Calculated properties

ZrPt<sub>2</sub>SSe<sub>5</sub> [P3m1, trigonal] was studied in r2SCAN+rVV10, where its formation energy equals -0.82 eV/atom.